formula & space group & functional & remark & result \\
\hline
tetragonal Bi2VLu & I4/mmm & r²SCAN+rVV10 & - & largest atomic moment 1.90 μB; magnetisation 0.00 T; size of the spin polarisation at Fermi level 0.00 %; lead of parallel spins over the best other order -169 meV per magnetic atom \\
CsRuClO6 & P-1 & r2SCAN & - & largest atomic moment 0.58 μB; magnetisation 0.00 T; lead of parallel spins over the best other order -8 meV per magnetic atom \\
triclinic V2RuO5 & P-1 & r²SCAN+U & the magnetic order is undecided & largest atomic moment 1.27 μB; magnetisation 0.28 T; size of the spin polarisation at Fermi level 100 % \\
hexagonal BeFe3Zr3Si2 & P-62m & r2SCAN & the magnetic order is undecided & largest atomic moment 2.65 μB; magnetisation 0.55 T; size of the spin polarisation at Fermi level 19 % \\
trigonal Ni3TiSb4 & P3m1 & r²SCAN+rVV10 & - & largest atomic moment 0.37 μB; magnetisation 0.00 T; size of the spin polarisation at Fermi level 1 % \\
FeSnAs & P-3m1 & r²SCAN+rVV10 & - & largest atomic moment 2.82 μB; size of the spin polarisation at Fermi level 19 % \\
tetragonal Ni2HfN & I4/mmm & r2SCAN & - & largest atomic moment 0.55 μB; magnetisation 0.00 T; size of the spin polarisation at Fermi level 0.00 %; lead of parallel spins over the best other order -12 meV per magnetic atom \\
monoclinic Ru2FeCuO6 & C2/m & r²SCAN+U & the magnetic order is undecided & largest atomic moment 3.97 μB; magnetisation 0.01 T; size of the spin polarisation at Fermi level 16 %; lead of parallel spins over the best other order -3 meV per magnetic atom \\
orthorhombic AlFeGe2 & Cmmm & r2SCAN & - & largest atomic moment 1.46 μB; magnetisation 0.00 T; size of the spin polarisation at Fermi level 0.00 %; lead of parallel spins over the best other order -57 meV per magnetic atom \\
orthorhombic Pd4Ni2Y & Cmmm & PBEsol & the magnetic order is undecided & largest atomic moment 0.74 μB; magnetisation 0.18 T; size of the spin polarisation at Fermi level 69 %; lead of parallel spins over the best other order 0.0 meV per magnetic atom \\
orthorhombic Cr2PdRb2Te2Se2 & Fmm2 & r²SCAN+rVV10 & - & largest atomic moment 3.37 μB; magnetisation 0.00 T; lead of parallel spins over the best other order -76 meV per magnetic atom \\
orthorhombic FeMoSi & Pnma & r2SCAN & - & largest atomic moment 2.43 μB; magnetisation 0.00 T; size of the spin polarisation at Fermi level 0.00 %; lead of parallel spins over the best other order -31 meV per magnetic atom \\
La2MnIrN4 & P21/c & r2SCAN & - & largest atomic moment 1.95 μB; magnetisation 0.00 T; size of the spin polarisation at Fermi level 0.00 %; lead of parallel spins over the best other order -5 meV per magnetic atom \\
orthorhombic RuTi3O8 & Immm & r2SCAN & - & largest atomic moment 1.08 μB; magnetisation 0.00 T; size of the spin polarisation at Fermi level 0.00 %; lead of parallel spins over the best other order -34 meV per magnetic atom \\
tetragonal Co3YSi & I-4m2 & r2SCAN & - & largest atomic moment 1.92 μB; magnetisation 0.64 T; size of the spin polarisation at Fermi level 1 %; lead of parallel spins over the best other order 40 meV per magnetic atom \\
tetragonal PtPdFe & I4mm & r2SCAN & - & largest atomic moment 3.35 μB; magnetisation 1.06 T; size of the spin polarisation at Fermi level 49 %; lead of parallel spins over the best other order 20 meV per magnetic atom \\